| Crystal | System | Theory | Si-H Wiberg bond order (bond to the leaving group) | Intrinsic atomic orbital charge on the central Si [e] | Intrinsic atomic orbital charge on the leaving H [e] |
|---|---|---|---|---|---|
| the second transition state in the aqueous cleavage of the Si-H bond of Si(OH)-H on an edge of a ten-atom cage cut from silicon and capped with H, as on a (100) face (a cluster model of silicon) by water | 3 further explicit waters, in pure water, associative path; at this point: Si-H breaks and 2 H transfers | ωB97M-V/SMD//B3LYP-D4 | 0.44 | 1.00 | -0.30 |